Calculated properties

CaIrAlGa₅ intermetallic in P4mm, #99 by DFT-LDA (remark: doubtful: it includes the strain energy of another functional's geometry) → mixing energy relative to CaIrGa₆ and CaIrAl₆ in the P4/mmm structure 50.99 meV atom⁻¹